Computed values

## Pd2AuAl2 (P4/mbm)
r2SCAN results
Drude plasma energy ħΩ_p: 5.32 eV
r.m.s. Fermi speed: 7.60 ×10⁵ m/s
product of electrical resistivity ρ and carrier mean free path λ: 14.2 ×10⁻¹⁶ Ω m²
minimum plasma frequency: 4.85 eV
largest intraband plasma frequency: 6.14 eV
ρ × λ (best axis): 10.2 ×10⁻¹⁶ Ω m²

## tetragonal Hf$_{3}$Mo$_{2}$Au (P4/mmm, #123)
r2SCAN results
Drude plasma energy ħΩ_p: 4.67 eV
r.m.s. Fermi speed: 4.31 ×10⁵ m/s
product of electrical resistivity ρ and carrier mean free path λ: 10.4 ×10⁻¹⁶ Ω m²
minimum plasma frequency: 3.37 eV
largest intraband plasma frequency: 5.20 eV
ρ × λ (best axis): 8.43 ×10⁻¹⁶ Ω m²

## K2AgEuCl6 (R-3m)
r²SCAN+rVV10 results
Drude plasma energy ħΩ_p: 0.77 eV
r.m.s. Fermi speed: 1.33 ×10⁵ m/s
product of electrical resistivity ρ and carrier mean free path λ: 125 ×10⁻¹⁶ Ω m²
minimum plasma frequency: 0.75 eV
largest intraband plasma frequency: 0.78 eV
ρ × λ (best axis): 124 ×10⁻¹⁶ Ω m²

## monoclinic La$_{8}$CoNiPt$_{2}$ (P2/m, #10)
r2SCAN results
Drude plasma energy ħΩ_p: 2.16 eV
r.m.s. Fermi speed: 2.72 ×10⁵ m/s
product of electrical resistivity ρ and carrier mean free path λ: 31.7 ×10⁻¹⁶ Ω m²
minimum plasma frequency: 1.87 eV
largest intraband plasma frequency: 2.56 eV
ρ × λ (best axis): 24.4 ×10⁻¹⁶ Ω m²